With HSE06 on r2SCAN+rVV10 geometries, we obtain for Ga/Ta co-doped tetragonal Hf₀.₅Zr₀.₅O₂ (P42/nmc) with 6.25% Ga and 6.25% Ta on the cation sites (zero pressure, one Hf₁₄Zr₁₄Ga₂Ta₂O₆₄ SQS) (remark: not checked against measurements) a calculated band gap (counting any defect levels) of 5.41 eV.